First-principles data

NF3 adsorption on Si(100)-2×1 with a single F on each atom of every dimer (intact molecule, surface coverage 0.85 nm^-2) was studied in r2SCAN+rVV10 (remark: at best metastable, as a reacted form is lower in r2SCAN+rVV10), where its shortest nonbonded distance from N of the adsorbed species to F of the substrate surface equals 2.84 Å and its largest change in F-N bond length on adsorption equals 0.042 Å.